DFT results

| Formula | System | Functional | Remark | Isotropic ¹⁴N hyperfine coupling a [MHz] | Axial ¹⁴N hyperfine coupling b (A∥ = a + 2b) [MHz] |
|---|---|---|---|---|---|
| beta-silicon nitride | Ti substituting for Si, charge -2, spin 1, about Cs symmetry, nucleus: N with 3 Si at 1.72 to 1.76 Å, 3.25 Å from the atom with the most spin | r²SCAN on HSE06 geometries | in a test radical the isotropic part was over 25% off the all-electron value | 5.58 | 0.40 |